Compound; Case; Functional; Remark; Result
the reaction SiBr3CH3* → SiBr3* + CH3* on Si-terminated TaSi2(10-12); -; RPBE//rev-vdW-DF2; "only an estimate, as no saddle converged; further bonds break past the saddle; the reactant is unbound in this method, so this means little"; activation barrier from the adsorbed reactant 2.11 eV
reaction Ru(Me-amd)2(CO)2* → Ru(Me-amd)(CO)2* + Me-amd* on Ru(0001) precovered with 10.1 H per nm²; 1.59 nm² cell, Me-amd: N,N'-dimethylacetamidinate; optB88-vdW//rev-vdW-DF2; "the same calculation in rev-vdW-DF2 missed its lab check on clean surfaces' barriers; the search may have missed a lower arrangement of the layer; DFT didn't follow the whole path"; "activation barrier from the adsorbed reactant 0.24 eV; energy of the transition state relative to the gas-phase reactant -2.64 eV"
the reaction AlI3* → AlI2* + I* on Al-terminated Al3Ti(110); -; RPBE//rev-vdW-DF2; it probably has a faster way to split; "activation barrier from the adsorbed reactant 0.00 eV; energy of the transition state relative to the gas-phase reactant -1.35 eV"
*SiF(CH₃)₂ → *Si(CH₃)₂ + *F over W(110); -; r2SCAN+rVV10//rev-vdW-DF2; the same calculation in rev-vdW-DF2 missed its lab check; activation barrier from the adsorbed reactant 0.48 eV